Calculated properties

* PN2H (P2_12_12_1, No. 19): r2SCAN+rVV10 formation energy per atom -0.5 eV/atom
* BaMg2P2 (P-3m1): r2SCAN+rVV10 formation energy per atom -1.1 eV/atom
* Cu3Ac3Sb4 (I-43d, No. 220): r²SCAN atomic volume 26 A^3/atom
* ScNi2SbO6 (R3, No. 146): r2SCAN+U net magnetization 0.0 Bohr magnetons per atom
* ordered Cs0.5Li0.5Cl (P4/nmm, No. 129): r²SCAN mass density 3.07 g/cm³, decomposition energy ΔEd (compound minus competing phases) 7 meV per atom, cohesion energy 3.38 eV/atom
* TaTi2Zr (C2/m, No. 12): r²SCAN net magnetization 0.4 Bohr magnetons per atom
* Pb3CaI8 (R-3m, No. 166): r2SCAN+rVV10 net magnetization 0.0 Bohr magnetons per atom
* tetragonal WO3 (P4/nmm, No. 129): r2SCAN+rVV10 computed bandgap 0.9 eV [experimental value: WO3 (P21/c): band gap = 2.6 eV]